Computed values

| Crystal | Space group | System | Functional | Remark | Result |
|---|---|---|---|---|---|
| h-BN | P63/mmc | O_N | r2SCAN+rVV10 with HSE06 band edges + a polaron self-interaction correction | this method missed its lab check on levels | zero-phonon line (ZPL) for hole capture at q = 0 4.24 eV; E_rel (h⁺ capture at q = 0) 1.58 eV; avg. phonon energy (h⁺ capture at q = 0) 97 meV; Huang–Rhys factor S (lower bound, hole capture, q = 0) 16.4; ΔE_b (classical, nonradiative hole capture, q = 0) 1.12 eV; full width at half maximum of the emission band at 300 K for hole capture at charge 0 0.94 eV |
| monoclinic HfO2 | - | B_O, 4e Wyckoff site with mixed coordination by hafnium (3) and oxygen (1), ⟨d⟩ = 2.19 Å over all neighbours | r2SCAN with HSE06 band edges | - | ZPL (e⁻ capture at q = +4) 2.95 eV; reorganisation energy λ for electron capture by a centre of charge +4 1.74 eV; emission FWHM at 300 K for electron capture in charge state +4 0.73 eV |
| sinoite (Si2ON2) | - | W_Si | r2SCAN with HSE06 band edges | - | ZPL (e⁻ capture at q = +1) 3.51 eV; reorganisation energy λ for electron capture by a centre of charge +1 0.90 eV; mean phonon energy of the q → q − 1 electron-capture transition with q = +1 108 meV; lower bound to the Huang-Rhys S factor for electron capture at a centre in charge state +1 8.3; classical barrier for electron capture by multiphonon emission at a center of charge +1 1.88 eV; emission FWHM at 300 K for electron capture in charge state +1 0.75 eV |
| ZrO2 | Pca21 | Mn on Zr's site | r2SCAN with HSE06 band edges | this method missed its lab check on levels | zero-phonon line (ZPL) for hole capture at q = -2 2.99 eV; E_rel (h⁺ capture at q = -2) 1.12 eV; avg. phonon energy (h⁺ capture at q = -2) 55 meV; Huang–Rhys factor S (lower bound, hole capture, q = -2) 20.2; ΔE_b (classical, nonradiative hole capture, q = -2) 0.78 eV; full width at half maximum of the emission band at 300 K for hole capture at charge -2 0.66 eV |